Computed values

Compound & System & Method & Remark & Result \\
\hline
the reaction Ir(acac)2* + O* → Ir(acac)* + CH3C(O)2CHC(CH3)O* on Ir(100) & acac: acetylacetonate & harmonic transition-state theory on RPBE//rev-vdW-DF2 & the saddle is only one stage's, and another may be higher; the barrier may be too low, as DFT didn't follow the whole path; the barrier may be far too high, as the path may not begin at the reactant's lowest pose; DFT didn't follow the whole path; the saddle is mainly another motion than the bond's breaking & log10(kf/s⁻¹) at 200 °C, per site at unit coverages -1.8; log10(kf/s⁻¹) at 300 °C, per site at unit coverages 0.7; log10(kf/s⁻¹) at 400 °C, per site at unit coverages 2.4; log10 of the reverse rate constant in s⁻¹ at 300 °C, per site at unit coverages 4.4 \\
hfac ligand decomposition on Rh(100) (hfac* → CF3C(O)CC(CF3)O* + H*) & hfac: hexafluoroacetylacetonate & harmonic transition-state theory on optB88-vdW//rev-vdW-DF2 & the same calculation in rev-vdW-DF2 missed its lab check on barriers & decadic logarithm of the forward rate coefficient in s⁻¹ at 200 °C 7.4; decadic logarithm of the forward rate coefficient in s⁻¹ at 300 °C 8.4; decadic logarithm of the forward rate coefficient in s⁻¹ at 400 °C 9.1; log10 of the reverse rate constant in s⁻¹ at 300 °C, per site at unit coverages 5.2 \\
dissociation of adsorbed CH3OH into adsorbed CH3O and H on CH2CHCHCH2-precovered Mo(110) (1.8 CH2CHCHCH2 per nm²) & periodic surface cell of 1.12 square nanometres & harmonic transition-state theory on RPBE//rev-vdW-DF2 & the layer has a lower arrangement that the search missed & decadic logarithm of the forward rate coefficient in s⁻¹ at 200 °C 11.6; decadic logarithm of the forward rate coefficient in s⁻¹ at 300 °C 11.9; decadic logarithm of the forward rate coefficient in s⁻¹ at 400 °C 12.0; log10 of the reverse rate constant in s⁻¹ at 300 °C, per site at unit coverages -0.9 \\
decomposition of chemisorbed or physisorbed CH2CCH to surface-bound CHCCH and H on Hf/N-terminated HfN(100) & - & harmonic transition-state theory on RPBE//rev-vdW-DF2 & - & decadic logarithm of the forward rate coefficient in s⁻¹ at 200 °C 0.0; decadic logarithm of the forward rate coefficient in s⁻¹ at 300 °C 2.2; decadic logarithm of the forward rate coefficient in s⁻¹ at 400 °C 3.8; log10 of the reverse rate constant in s⁻¹ at 300 °C, per site at unit coverages 2.0 \\
decomposition of chemisorbed or physisorbed CH2CCHCO to surface-bound CHCCHCO and H on Al/Ru-terminated RuAl(110) & - & harmonic transition-state theory on RPBE//rev-vdW-DF2 & - & decadic logarithm of the forward rate coefficient in s⁻¹ at 200 °C 12.8; decadic logarithm of the forward rate coefficient in s⁻¹ at 300 °C 12.8; decadic logarithm of the forward rate coefficient in s⁻¹ at 400 °C 12.9; log10 of the reverse rate constant in s⁻¹ at 300 °C, per site at unit coverages 7.0 \\
dissociation of adsorbed Ru(acac)2(CO)2 into Ru(acac)(CO)2* and acac* on ruthenium(0001) bearing a CO precoverage of 5.7 nm⁻² & 1.59 nm² cell, acac: acetylacetonate & harmonic transition-state theory on rev-vdW-DF2 & this method missed its lab check on clean surfaces' barriers; a lower path may have been missed; DFT didn't follow the whole path; may be too fast, as any rise to the separated fragments isn't counted & decadic logarithm of the forward rate coefficient in s⁻¹ at 200 °C 1.9; decadic logarithm of the forward rate coefficient in s⁻¹ at 300 °C 4.0; decadic logarithm of the forward rate coefficient in s⁻¹ at 400 °C 5.5 \\
the reaction Al(acac)I* → Al(acac)* + I* on Al/Cu-terminated η2-CuAl(001) (axes b < c < a) & acac: acetylacetonate & harmonic transition-state theory on rev-vdW-DF2 & this method missed its lab check on barriers & decadic logarithm of the forward rate coefficient in s⁻¹ at 200 °C 8.2; decadic logarithm of the forward rate coefficient in s⁻¹ at 300 °C 9.0; decadic logarithm of the forward rate coefficient in s⁻¹ at 400 °C 9.5; log10 of the reverse rate constant in s⁻¹ at 300 °C, per site at unit coverages 11.5 \\
the reaction Si2Cl6* → SiCl2SiCl3* + Cl* on Si-terminated C54-TiSi2(111) precovered with 3.3 (Cp) per nm² & 1.82 nm² cell & harmonic transition-state theory on RPBE//rev-vdW-DF2 & the barrier may be too high, as the path starts above the reactants' lowest state; the barrier may be too low, as DFT didn't follow the whole path; may be too fast, as any rise to the separated fragments isn't counted; the reactant is unbound in this method, so this means little & decadic logarithm of the forward rate coefficient in s⁻¹ at 200 °C -9.6; decadic logarithm of the forward rate coefficient in s⁻¹ at 300 °C -5.6; decadic logarithm of the forward rate coefficient in s⁻¹ at 400 °C -2.8 \\
AlHI2* → AlHI* + I* on Al/Cu-terminated θ-CuAl2(101) & - & harmonic transition-state theory on r2SCAN+rVV10//rev-vdW-DF2 & the same calculation in rev-vdW-DF2 missed its lab check on barriers & decadic logarithm of the forward rate coefficient in s⁻¹ at 200 °C 12.3; decadic logarithm of the forward rate coefficient in s⁻¹ at 300 °C 12.3; decadic logarithm of the forward rate coefficient in s⁻¹ at 400 °C 12.3; log10 of the reverse rate constant in s⁻¹ at 300 °C, per site at unit coverages 11.4; common logarithm of the reaction probability per molecule striking the surface from the gas at 300 °C 0.0 \\